Calculated properties

According to r2SCAN, Sn at the [1-100](11-24) STGB in hcp Ru (tilt axis [1-100], boundary plane (11-24)) (solute swapped for a Ru atom 2.6 Å from the plane of the boundary, one per 0.65 nm² of boundary area) (remark: this method missed its lab check) has an E_seg vs. substitutional solute in bulk Ru (E_seg < 0: segregation favored) of 0.16 eV.